bare RuAl(110), surface Ru atom (bonded to 6 Al and 4 Ru, and to 3 C and Ru of the adsorbate; 0.4 Å above the adsorbate-free surface's top heavy atom) beside reacted (benzene)(1,3-cyclohexadiene)ruthenium (split into C12H13Ru (on Al and Ru) and H (on Ru)), coverage 1.00 per nm² by PBEsol ΔSCF on r²SCAN+rVV10 geometries (remark: its lab check passed, but had no case like this; other products may be lower) => core-level Ru 3d5/2 binding-energy shift (relative to the substrate's own line) 0.65 eV